Computed values

Fe₃CoMn₂ in C2/m, monoclinic by DFT-PBEsol (remark: doubtful) => bulk modulus 206 GPa